Calculated properties

| crystal | space group | case | functional | magnetic moment [μB per atom] | observed |
|---|---|---|---|---|---|
| Fe₅Ni₄Pt₃ | Pm, no. 6 | under biaxial strain of -2.4% in the (001) plane | PBEsol | 1.4 | - |
| Fe₂HfMgPt₂ | Imm2, no. 44 | - | PBE | 0.8 | - |
| F₇Mn₂NaSr | Imma, no. 74 | - | r2SCAN | 0.0 | - |
| CoPt | Pm-3m | - | LAK | 1.3 | CoPt (CuAu type, P4/mmm): saturation moment per atom = 1 μB (0 K, ordered state) |